formula	symmetry	system	method	remark	result
InGa3Se2S2	P3m1	Al substituting for In, 1 in 4	HSE06@PBE	-	theoretical widest band gap in the vicinity of the Fermi level 1.838 eV; theoretical E_LUMO − E_HOMO 1.838 eV
rutile-type IrO₂	-	neutral oxygen vacancy defect, simulation box of 24 atoms	r2SCAN	-	average displacement of first-nearest-neighbor atoms away from the defect site -0.131 Å; maximum host-atom displacement 0.208 Å
hexagonal Rb₃As	P6₃/mmc	sulfur atom occupying an arsenic lattice site, 1 of 6 replaced	SCAN	-	near-Fermi-level density of states (DOS, window half-width ≈ 0.4 eV) 0.138 states/eV per atom
tetragonal ordered Si₀.₅Ge₂.₅N₄	I4̄	-	PBE	doubtful	directionally averaged hole effective mass (harmonic mean) 1.481 m0
monoclinic W₂MoSi₆(100)	C2/m	t_film = 11.8 Å	PBEsol	doubtful: it includes the strain energy of another functional's geometry	E_surf 2.82 J/m2
AlBSb2	R3m	neutral Al-on-B antisite, 28-atom cell, from the pure elements	PET-OMAD-S (machine-learned potential)	-	formation enthalpy -1.47 eV
monoclinic CoV₂Se₄(010)	C2/m	t_film = 5.0 Å	PBEsol	-	work function φ 4.99 eV
trigonal MgBe₂As₂(112̄0)	P3̄m1	t_film = 3.8 Å	r2SCAN	-	average nearest-neighbour interatomic distance 2.289 Å; separation of the film's two opposite outermost atomic planes 2.257 Å; min. internuclear distance 2.214 Å
orthorhombic Zn₃TeO₂	Cmc2₁	-	MACE-MPA-0 (machine-learned potential)	-	mean atomic volume 16.3 Å³ per atom
Li2ZnSi3	P3m1	(11-20) surface, 8.1 Å film	PBE	-	near-Fermi-level density of states (DOS, window half-width ≈ 0.2 eV) 0.274 states/eV per atom
trigonal Au₅CuSn₆(101̄0)	P3̄m1	t_film = 3.7 Å	PBEsol	-	near-Fermi-level density of states (DOS, window half-width ≈ 0.2 eV) 0.598 states/eV per atom
monoclinic PdTaNbS₆	Cm	two-dimensional crystal, 1 monolayer	PBE+D3(BJ)	-	ΔH_f -0.84 eV atom⁻¹
Ga3Sc2AlP5N	P31m	-	MACE-MPA-0 (machine-learned potential)	-	K_0 67 GPa
Hf2Si	I4/mcm	neutral H interstitial, 24-atom cell, Si-rich	MACE-MPA-0 (machine-learned potential)	-	formation enthalpy -0.66 eV
trigonal CSi₂	P3m1	-	PET-OMat-S (machine-learned potential)	-	ΔH_f 0.13 eV atom⁻¹
InScAl2O6	P21/c	(001) surface, 10.3 Å film	PBE	-	EA 5.13 eV
D019 Fe₃Ge(0001)	P6₃/mmc	t_film = 8.3 Å	PBEsol	-	net magnetic moment μ 1.59 μ_B/atom
trigonal GaAlAsSb	P3m1	-	PBE	-	conduction-band effective mass 0.15 m0
rhombohedral SbFeO₃	R3c	neutral antimony vacancy defect, simulation box of 30 atoms	B3LYP	doubtful	net spin magnetisation per cell 1 μ_B
tetragonal Cu₂CdSiSe₄	I4̄	-	SCAN	-	theoretical widest band gap in the vicinity of the Fermi level 0.797 eV; theoretical E_LUMO − E_HOMO 0.797 eV
GaAl2N3	Cm	neutral N vacancy (site 3 of 6), 36-atom cell, from the pure elements	PBE	-	formation enthalpy 5.94 eV
HfWC	P3m1	neutral C vacancy, 27-atom cell	LAK	-	near-Fermi-level density of states (DOS, window half-width ≈ 0.4 eV) 0.362 states/eV per atom
tetragonal LiAlO₂	P4₁2₁2	cobalt atom occupying an aluminum lattice site, 1 of 8 replaced	LDA	-	net spin magnetisation per cell 4 μ_B; maximum atom-resolved spin moment 2.788 μ_B
Zr2N	P42/mnm	(100) surface, 10.7 Å film	PBEsol	-	theoretical bandgap 0.00 eV
cubic Li₃Au	Fm3̄m	neutral gold-on-lithium antisite (next to 4 Au and 4 Li), simulation box of 32 atoms	PBEsol	-	average displacement of first-nearest-neighbor atoms away from the defect site 0.036 Å; maximum host-atom displacement 0.091 Å
trigonal HfNbS₄	P3̄m1	vanadium atom occupying a niobium lattice site, 1 of 4 replaced	r2SCAN+rVV10	doubtful	energy of substitution 0.22 eV
NbV3O8	Cmmm	-	r2SCAN+rVV10	-	near-Fermi-level density of states (DOS, window half-width ≈ 0.4 eV) 0.398 states/eV per atom; spin polarisation of the electronic states near the Fermi level 99.95 %; maximum atom-resolved spin moment 1.107 μ_B
orthorhombic TiPtSi₂(100)	Pmn2₁	t_film = 6.1 Å	PBE	-	work function φ 4.55 eV
trigonal Ni₂AuIn₂(112̄0)	P3m1	t_film = 6.4 Å	PBE	-	near-Fermi-level density of states (DOS, window half-width ≈ 0.2 eV) 0.598 states/eV per atom
tetragonal ZrTaC₂(110)	P4/mmm	t_film = 4.6 Å	PBEsol	-	E_surf 1.92 J/m2
GaAl3As4	P2/m	Si substituting for Al (site 3 of 3), 1 in 12	PBE	-	energy of substitution 0.82 eV
monoclinic ordered Ta₀.₅Nb₀.₅W	P2/m	-	PBEsol	-	near-Fermi-level density of states (DOS, window half-width ≈ 0.4 eV) 0.657 states/eV per atom